Calculated properties

Q: What does HSE06 give for the (110) surface of Pt2Pd3Cu (P4/mmm) (3.9 Å film) (remark: doubtful: it includes the strain energy of another functional's geometry)?
A: The surface energy is 1.72 J/m².

Q: What does r2SCAN give for the (100) surface of V2Pd5 (C2/c) (12.1 Å film)?
A: The surface energy is 1.77 J/m².

Task: estimate the PBEsol result for a (100)-oriented NbZr<sub>2</sub> surface (P4/nmm, tetragonal) (8.3 Å thick film).
Answer: surface energy 1.94 J/m²

Task: estimate the r2SCAN result for a (010)-oriented O<sub>2</sub>Te surface (Ima2, orthorhombic) (13.1 Å thick film).
Answer: surface energy 0.38 J/m²

Q: What does HSE06 give for a (010)-oriented Bi<sub>5</sub>TeY<sub>6</sub> surface (C2/m, monoclinic) (13.2 Å thick film) (remark: doubtful: it includes the strain energy of another functional's geometry)?
A: The surface energy is 1.06 J/m².

Task: estimate the HSE06 result for a (001)-oriented Ag<sub>4</sub>Cu<sub>5</sub> surface (P-1, triclinic) (5.8 Å thick film) (remark: doubtful: it includes the strain energy of another functional's geometry).
Answer: surface energy 0.98 J/m²

Q: What does MACE-MPA-0 (machine-learned potential) give for a (010)-oriented C<sub>2</sub>MnSc<sub>2</sub> surface (C2/m, monoclinic) (9.3 Å thick film)?
A: The surface energy is 1.38 J/m².

Q: What does r2SCAN+rVV10 give for a (010)-oriented AgAuNi<sub>2</sub>Sn<sub>4</sub> surface (C2/m, monoclinic) (8.2 Å thick film)?
A: The surface energy is 1.26 J/m².